DFT results

N_O near the SiO2/Al0.25Ga0.75N polar-face interfaces (Al0.25Ga0.75N(0001) metal face/a-SiO2 interface 1, 1.1 Å into the SiO2, mixed site with 1 Al and 1 Si bonds) was studied in TASK (remark: one site in one model; one charge is only metastable; the same calculation in HSE06 missed its lab check), where its transition level above valence band of Al0.25Ga0.75N (+3/+2) equals -0.70 eV.
Within HSE06, the Si-substituted Al dangling bond (three N back-bonds) near the Si3N4/polar Al0.25Ga0.75N interface (depth 0.7 Å in Al0.25Ga0.75N from interface 1 between metal-polar (0001) Al0.25Ga0.75N and Si3N4) (remark: one site in one model; this method missed its lab check) is found to have a transition level above valence band of Al0.25Ga0.75N (+1/0) of 2.50 eV.